Computed values

β-Si3N4 (P63/m, No. 176), substitutional Ga on the Si site, charge 0, spin 1/2, about Cs symmetry, nucleus: N with 3 Si at 1.74 to 1.76 Å, 2.82 Å from the atom with the most spin, mean of 2 alike | HSE06 hybrid DFT | isotropic ¹⁴N hfcc: 7.00 MHz | b(¹⁴N) in A∥ = a + 2b: 5.77 MHz | CQ(¹⁴N): -1.35 MHz | ηQ: 0.05 | atomic spin population (Voronoi partitioning): 0.101 electrons | integrated s spin density inside the atomic PAW sphere: 0.004 electrons